{"formula": "ordered Hf0.5Zr0.5N", "sg": "P63/mmc, hexagonal", "case": "(11-20) facet, film 4.8 angstroms in thickness", "xc": "DFT-HSE06", "work function [eV]": 3.28}
{"formula": "GaGe2Bi", "sg": "I-42d, tetragonal", "case": "(110) facet, film 8.5 angstroms in thickness", "xc": "WC", "work function [eV]": 4.30}
{"formula": "CmAs", "sg": "Fm-3m, cubic", "case": "(001) facet, film 8.7 angstroms in thickness", "xc": "DFT-r2SCAN", "work function [eV]": 3.74}
{"formula": "HgGaTeI", "case": "neutral Ga-on-Te antisite defect in a sheet, 36 atoms per supercell", "xc": "DFT-r2SCAN", "remark": "doubtful", "work function [eV]": 5.04}
{"formula": "Ca5Ag4Zn", "case": "(101) slab, ~7 Å slab cut parallel to the {510} planes of the cubic parent structure", "xc": "DFT-r2SCAN", "work function [eV]": 3.17}
{"formula": "IrNiSi", "sg": "F-43m", "case": "(110) surface, 15.4 Å film", "xc": "r²SCAN+rVV10", "work function [eV]": 5.12}
{"formula": "nickel monosilicide", "case": "(001) slab, t ≈ 8 Å, outermost Ni atoms replaced with Pt", "xc": "DFT-HSE06", "work function [eV]": 4.81}
{"formula": "Ca2Cu3", "case": "(10-10) slab, t ≈ 11 Å, outermost Ca atoms replaced with Eu", "xc": "DFT-HSE06", "work function [eV]": 2.80}